CHCHO* fragmentation step giving HCO* + CH* on an Ru(0001) slab
functional: r2SCAN+rVV10//rev-vdW-DF2
remark: the same calculation in rev-vdW-DF2 missed its lab check
forward barrier E_a,fwd, referenced to the adsorbed reactant: 0.44 eV

freestanding (100)-oriented tetragonal HfO2 (P42/nmc) thin film with a thickness of 8 cation layers, Miller indices referred to a 3.6 × 3.6 × 5.2 Å cell, 1 HCl adsorbed per 37 Å² surface cell on each side
functional: one-shot HSE06 on r2SCAN+rVV10 orbitals and geometries
remark: not checked against measurements
surface energy per unit area (mean of both faces, relative to the crystal and free HCl at 0 K): 0.46 J m-2
energy measured from the monoclinic (P21/c) bulk and a reservoir of free HCl at 0 K: 288.1 meV per cation
polymorph energy of the bulk from which the slab was cut, measured from the monoclinic (P21/c) bulk: 155.5 meV per cation

gaseous Fe(CO)3(SMe2), name: tricarbonyl(dimethyl sulfide)iron
functional: r2SCAN-D4//ωB97X-D3(BJ)
remark: not checked against measurements; a ground state's spin is unsure
IE_v: 7.41 eV
IE_ad: 6.83 eV
vertical electron affinity: 0.99 eV
adiabatic electron affinity (AEA): 1.65 eV

layered hexagonal (held flat) AlN with Lu on 33.3% of the cation sites, clamped to the wurtzite phase's (0001) plane at -2% biaxial strain, one quasi-random Al32Lu16N48 cell
functional: HSE06 on r2SCAN+rVV10 geometries
remark: this method missed its lab check
calculated E_gap (counting any defect levels): 2.94 eV